DFT results

PBEsol predicts that MnZn3Se4 [P-43m] has a highest zone-center phonon frequency of the computed cell of 248.3 cm-1, a largest atomic spin magnetic moment of 4.021 μB, a Poisson's ratio (Voigt–Reuss–Hill average) of 0.225, a speed of sound (longitudinal, polycrystalline) of 3.481 km s⁻¹, a S-wave velocity of the polycrystalline material of 2.074 km s⁻¹ and a Debye temperature from elastic wave velocities of 242.0 K.
WC predicts that CaScLiS3 [C2/m] has a CBM effective mass of 0.47 m_e.